Calculations on ordered BeZn₂STe₀.₅Se₁.₅ (C2) with vdW-DF3-opt1 (remark: doubtful: it includes the strain energy of another functional's geometry) yield a ΔE_mix vs. Imm2 BeZn₂SSe₂ and Imm2 BeZn₂STe₂ of 7.332 meV per atom.